Calculated properties

BaRuIrO6 [P312] was studied in r2SCAN meta-GGA, where its mean Bader basin volume (Ba) equals 25.7 Å³, its mean Bader basin volume (Ru) equals 10.1 Å³, its mean Bader basin volume (Ir) equals 11.8 Å³ and its mean Bader basin volume (O) equals 14.6 Å³. Within r2SCAN meta-GGA, Hf2PdZn [P4/mmm] is found to have a mean Bader basin volume (Hf) of 15.4 Å³, a mean Bader basin volume (Pd) of 22.1 Å³ and a mean Bader basin volume (Zn) of 18.6 Å³. Ni2Pt [P-1] was studied in r2SCAN meta-GGA, where its mean Bader basin volume (Ni) equals 10.3 Å³ and its mean Bader basin volume (Pt) equals 16.3 Å³. Within r2SCAN+rVV10, BaCaBiH [P4/nmm] is found to have a mean Bader basin volume (Ba) of 30.1 Å³, a mean Bader basin volume (Ca) of 16.6 Å³, a mean Bader basin volume (Bi) of 59.4 Å³ and a mean Bader basin volume (H) of 13.6 Å³. Sr2GaMoO6 [P2_1/c] was studied in r2SCAN+U, where its mean Bader basin volume (Sr) equals 15.5 Å³, its mean Bader basin volume (Ga) equals 6.7 Å³, its mean Bader basin volume (Mo) equals 9.0 Å³ and its mean Bader basin volume (O) equals 12.4 Å³. Within r2SCAN+rVV10, Ba2RhP [R3m] is found to have a mean Bader basin volume (Ba) of 45.5 Å³, a mean Bader basin volume (Rh) of 23.2 Å³ and a mean Bader basin volume (P) of 23.2 Å³. Mg2Ag2Zn5Al [P4/mbm] was studied in r2SCAN meta-GGA, where its mean Bader basin volume (Mg) equals 6.6 Å³, its mean Bader basin volume (Ag) equals 22.9 Å³, its mean Bader basin volume (Zn) equals 18.6 Å³ and its mean Bader basin volume (Al) equals 16.2 Å³. HfTi2Ni [P4/mmm] was studied in r2SCAN meta-GGA, where its mean Bader basin volume (Hf) equals 21.8 Å³, its mean Bader basin volume (Ti) equals 12.6 Å³ and its mean Bader basin volume (Ni) equals 18.3 Å³. EuHf(PO4)2 [C2/m] was studied in r2SCAN meta-GGA, where its mean Bader basin volume (Eu) equals 19.7 Å³, its mean Bader basin volume (Hf) equals 9.9 Å³, its mean Bader basin volume (P) equals 2.8 Å³ and its mean Bader basin volume (O) equals 16.1 Å³. K2MgHfTe4 [P2/m] was studied in r2SCAN+rVV10, where its mean Bader basin volume (K) equals 22.1 Å³, its mean Bader basin volume (Mg) equals 6.8 Å³, its mean Bader basin volume (Hf) equals 15.3 Å³ and its mean Bader basin volume (Te) equals 47.3 Å³. Within r2SCAN+rVV10, Rb3U2ZrSe6 [C2/m] is found to have a mean Bader basin volume (Rb) of 27.9 Å³, a mean Bader basin volume (U) of 22.6 Å³, a mean Bader basin volume (Zr) of 15.8 Å³ and a mean Bader basin volume (Se) of 35.9 Å³. Within r2SCAN meta-GGA, Ir3PdGa4 [P4/mmm] is found to have a mean Bader basin volume (Ir) of 18.5 Å³, a mean Bader basin volume (Pd) of 15.5 Å³ and a mean Bader basin volume (Ga) of 10.3 Å³. BaY2Ag3 [P4/mmm] was studied in r2SCAN meta-GGA, where its mean Bader basin volume (Ba) equals 29.2 Å³, its mean Bader basin volume (Y) equals 17.4 Å³ and its mean Bader basin volume (Ag) equals 31.9 Å³. La2MoO5 [I4/m] was studied in r2SCAN+U, where its mean Bader basin volume (La) equals 18.4 Å³, its mean Bader basin volume (Mo) equals 13.0 Å³ and its mean Bader basin volume (O) equals 14.4 Å³. Sc3PS2 [P-3m1] was studied in r2SCAN meta-GGA, where its mean Bader basin volume (Sc) equals 10.7 Å³, its mean Bader basin volume (P) equals 26.3 Å³ and its mean Bader basin volume (S) equals 25.1 Å³. Within r2SCAN meta-GGA, Pt (platinum) [I4/mmm] is found to have a mean Bader basin volume (Pt) of 15.5 Å³. Within r2SCAN+rVV10, C6H13NO4 [P2/c] is found to have a mean Bader basin volume (C) of 7.9 Å³, a mean Bader basin volume (H) of 5.5 Å³, a mean Bader basin volume (O) of 17.4 Å³ and a mean Bader basin volume (N) of 7.3 Å³. SrPt2In2 [P21/m] was studied in r2SCAN meta-GGA, where its mean Bader basin volume (Sr) equals 19.5 Å³, its mean Bader basin volume (Pt) equals 28.3 Å³ and its mean Bader basin volume (In) equals 20.6 Å³. CuZn2Ga6 [R3] was studied in r2SCAN meta-GGA, where its mean Bader basin volume (Cu) equals 14.7 Å³, its mean Bader basin volume (Zn) equals 15.9 Å³ and its mean Bader basin volume (Ga) equals 17.9 Å³. Within r2SCAN meta-GGA, K2LiCdF6 [Fm-3m] is found to have a mean Bader basin volume (K) of 18.5 Å³, a mean Bader basin volume (Li) of 2.9 Å³, a mean Bader basin volume (Cd) of 12.2 Å³ and a mean Bader basin volume (F) of 14.6 Å³. Y3MgN [Pm-3m] was studied in r2SCAN meta-GGA, where its mean Bader basin volume (Y) equals 21.3 Å³, its mean Bader basin volume (Mg) equals 35.3 Å³ and its mean Bader basin volume (N) equals 16.9 Å³. Within r2SCAN+rVV10, BaNd2S4 [Pnma] is found to have a mean Bader basin volume (Ba) of 25.9 Å³, a mean Bader basin volume (Nd) of 19.2 Å³ and a mean Bader basin volume (S) of 30.7 Å³. RbAgCrTe3 [P2_1/m] was studied in r2SCAN+rVV10, where its mean Bader basin volume (Rb) equals 28.5 Å³, its mean Bader basin volume (Ag) equals 20.8 Å³, its mean Bader basin volume (Cr) equals 12.3 Å³ and its mean Bader basin volume (Te) equals 39.1 Å³. LiNbF6 (lithium hexafluoroniobate) [R-3] was studied in r2SCAN meta-GGA, where its mean Bader basin volume (Li) equals 2.9 Å³, its mean Bader basin volume (Nb) equals 8.5 Å³ and its mean Bader basin volume (F) equals 15.5 Å³.